Formula & Space group & Functional & Volume [Å³/atom] \\
\hline
MgPd7Si2 & I4/mmm & r²SCAN & 15 \\